Q: What does HSE06 give for FeAl3 (iron trialuminide) (P4_2/mnm, No. 136)?
A: The calculated bandgap is 0.65 eV.

Task: estimate the PBEsol result for Ag incorporated on the Hg sublattice in HgZn3Te4 (Pmn2_1, No. 31) (sublattice concentration 1/4) (remark: doubtful).
Answer: ΔE_sub 0.56 eV

Task: estimate the r²SCAN result for Ga incorporated on the In sublattice in HfRuRhIn (F-43m, No. 216) (sublattice concentration 1/8).
Answer: DOS near E_F (about ±0.4 eV) 0.171 states/eV per atom

Q: What does HSE06 give for K2YScTe8 (P422, No. 89)?
A: The ΔE_f is -1.03 eV per atom.

Task: estimate the SevenNet-l3i5 (machine-learned potential) result for ZnSeF (C2).
Answer: cell volume per atom 23.4 A^3/atom

Task: estimate the r²SCAN result for the L21 GdCu2In (110) surface (4.6 Å thick film).
Answer: DOS near E_F (about ±0.2 eV) 0.619 states/eV per atom, spin polarization near E_F 33.35 % and maximum local spin moment 6.911 Bohr magnetons

Q: What does HSE06@PBE give for GaAlN2 (Pca2_1, No. 29)?
A: The calculated smallest valence-to-conduction band gap at the same k-point is 4.352 eV.

Q: What does EAM (force field) give for the (010) surface of FeCo3Pt (P21/m) (5.4 Å film)?
A: The surface energy is 2.34 J m-2.

Task: estimate the AM05 result for the neutral N interstitial in La3RhAl3Ge2 (P31m, No. 157) (27-atom supercell).
Answer: DOS near E_F (about ±0.4 eV) 0.473 states/eV per atom

Task: estimate the vdW-DF-cx result for a neutral V vacancy (site 4 of 4) in V15Ru (Pm-3m) (32-atom cell).
Answer: DOS near E_F (about ±0.4 eV) 1.399 states/eV per atom

Q: What does r2SCAN+rVV10 give for a freestanding sheet of Zr2Sn3S7Se3 (Cm, No. 8) (layer number N = 1)?
A: The electron affinity (EA) is 5.31 eV.

Q: What does LDA give for the (110) surface of CoB (I41/amd) (4.1 Å film)?
A: The work function Φ is 5.52 eV.

Task: estimate the r2SCAN+SOC result for the K3F2Br (010) surface (Immm, No. 71) (13.1 Å thick film) (remark: doubtful: it includes the strain energy of another functional's geometry).
Answer: surface energy 0.23 J m-2

Task: estimate the r2SCAN+SOC result for the La5InSe4 (110) surface (I4/m, No. 87) (13.7 Å thick film).
Answer: DOS near E_F (about ±0.2 eV) 0.448 states/eV per atom

Q: What does HSE06 give for V5Se4 (I4/m, No. 87)?
A: The DOS near E_F (about ±0.4 eV) is 0.481 states/eV per atom.

Task: estimate the r²SCAN result for a neutral Bi antisite on the Ac site in Na2AcBiSe4 (P2/m, No. 10) (32-atom supercell).
Answer: calculated widest DOS gap near the Fermi level E_F 1.760 eV and calculated E_LUMO − E_HOMO 1.760 eV

Task: estimate the N12 result for LiRhSe2 (P-3m1) (remark: doubtful).
Answer: ε(0) 24.7

Q: What does r²SCAN give for a neutral Ir antisite on the Rh site (next to 2 Fe, 8 Ir and 2 Rh) in Fe2Ir5Rh5 (P-1, No. 2) (36-atom host supercell, chemical potentials taken from the elemental phases) (remark: not the ground state; doubtful: it includes the strain energy of another functional's geometry)?
A: The defect formation energy is 0.12 eV.

Task: estimate the PET-OMAD-S (machine-learned potential) result for a neutral Rh vacancy in Y3Rh2AuZn3 (P31m, No. 157) (27-atom host supercell, chemical potentials taken from the elemental phases).
Answer: defect formation energy 1.67 eV

Task: estimate the r2SCAN+D3(BJ) result for Nb2MoSe6 (C2/m).
Answer: lattice parameter a 16.33 Å, lattice parameter b 3.439 Å, c-axis length 7.484 Å, calculated density 6.391 g/cm^3, mean NN distance 2.534 Å and lattice angle β of the conventional cell 110.9 degrees

Q: What does PBEsol give for the ZrRh2 (100) surface (Pnma, No. 62) (11.1 Å thick film)?
A: The surface energy is 2.32 J m-2.

Task: estimate the HSE06 result for a neutral Sb antisite on the Ge site in GaGeSb (P-3m1, No. 164) (24-atom supercell).
Answer: DOS near E_F (about ±0.4 eV) 0.149 states/eV per atom

Task: estimate the CHGNet 0.3.0 (machine-learned potential) result for La2NiZnO6 (R-3).
Answer: cell volume per atom 11.9 A^3/atom

Q: What does PBEsol give for Te substituting for V in ZnV2O6 (C2) (1 in 8)?
A: The net spin magnetisation per cell is 1 Bohr magnetons and the maximum local spin moment is 0.134 Bohr magnetons.